Within ωB97X-D3(BJ), the transition state of the gas-phase oxygen transfer RhCl(PF3)2 + N2O → RhOCl(PF3)2 + N2 (triplet path) is found to have a breaking N–O bond length of 1.24 Å, a N-O Mayer bond order (breaking bond) of 1.31, a length of the forming Rh–O bond of 2.21 Å and a Mayer bond index for the forming Rh-O bond of 0.33.

Within ωB97X-D3(BJ), the transition state of the gas-phase oxygen transfer Ir(hfac)(CO)2 + N2O → IrO(hfac)(CO)2 + N2 (singlet path, step 2 of 2; hfac: hexafluoroacetylacetonate) is found to have a N-O bond length (bond that breaks during the reaction) of 1.64 Å, a Mayer bond order of the N–O bond broken in the reaction of 0.54, an Ir–O distance (bond formed in the reaction) of 2.18 Å and an Ir–O Mayer BO (bond made in the reaction) of 0.54.